DFT results

Formula & Symmetry & Case & Theory & Result \\
\hline
ordered Ag$_{2}$ZrSe$_{1.5}$S$_{1.5}$ & Cm & - & DFT (PBEsol) & ⟨d$_{NN}$⟩ (Ag site, 7-fold coordination) 2.789 angstrom \\
magnesium selenate & I$\bar{4}$ & - & r2SCAN+D4 & effective mass of electrons 0.65 mₑ \\
NiSn & P6$_{3}$/mmc & +0.75% strain applied along the [0001] axis & PET-MAD-S 1.6 (machine-learned potential) & minimum optical phonon frequency ω$_{min}$ at the Γ point (imaginary modes negative) 134.6 1/cm \\
Ga$_{2}$AlBP$_{4}$ & I$\bar{4}$2m & - & DFT (PBEsol) & volume per atom 17.7 Å³ per atom \\
MgZn$_{2}$S$_{2}$Te & P3m1 & - & DFT (PBEsol) & minimum optical phonon frequency ω$_{min}$ at the Γ point (imaginary modes negative) 45.44 1/cm; lattice thermal conductivity at room temperature, averaged over x, y and z 8.561 W m⁻¹ K⁻¹; κ$_{lat}$ ⊥ c at room temperature 9.419 W m⁻¹ K⁻¹; c-axis phonon thermal conductivity κ$_{ph}$ at room temperature 6.845 W m⁻¹ K⁻¹; average lattice thermal conductivity of the isotopically pure crystal at room temperature 8.833 W m⁻¹ K⁻¹ \\
NaSbSe$_{2}$ & R$\bar{3}$m & (11$\bar{2}$0)-plane biaxial strain: -0.75% & Hartree-Fock & E(ε) − E(0) 0.783 meV per atom; mean in-plane stress (negative in compression) -0.607 GPa \\
CuInGeS$_{4}$ & I$\bar{4}$ & - & PET-OMat-S (machine-learned potential) & E$_{form}$ -0.43 eV per atom \\
ordered LaHg$_{0.75}$Zn$_{0.25}$ & P4/mmm & under an applied pressure of 8 GPa & PET-OMat-S (machine-learned potential) & volume per atom 25.5 Å³ per atom \\